HfWCSi (R3m), -2% biaxial strain in the (0001) plane / DFT-LDA / theoretical band gap: 0.00 eV
MoWCrN3 (P3m1) / r2SCAN meta-GGA / mean distance from the Mo site to its 6 nearest neighbours: 2.181 Å
ZrTe$_{5}$, two-dimensional crystal, +2.25% biaxial strain in its plane / MACE-MPA-0 (machine-learned potential) / energy relative to the unstrained cell: 10.42 meV/atom / mean in-plane stress, positive in tension: 1.508 N/m
CoNiSi$_{2}$ (Pmm2), -1.5% uniaxial strain along [001] / WC / net magnetic moment: 0.07 μB/atom
InSb (Pmmn) / LAK / density of states within about 0.2 eV of the Fermi level: 0.370 states/eV per atom / mean Fermi velocity: 11.60 10⁵ m/s
GaN, -1.2% uniaxial strain along [1-100] / HSE06@PBE / theoretical band gap: 3.19 eV; vs experimental value: unstrained GaN (hexagonal, P63mc): band gap = 3.4 eV
ZrTiSi2 (Pmc21) / revTPSS / density of states within about 0.2 eV of the Fermi level: 0.282 states/eV per atom
Janus SnSSe (P3m1), +1.5% biaxial strain in the (0001) plane / DFT-LDA / volume: 23.2 Å³/atom